DFT results

Al3NP2 (No. 186) (at 2.5 gigapascals) was studied in HSE06, where its calculated smallest direct gap equals 0.936 eV.
Within PBEsol, T′-phase La2CuO4 ((001) biaxial strain, ε = -2%) is found to have a phonon-limited resistivity at 300 K of 17.7 μΩ cm.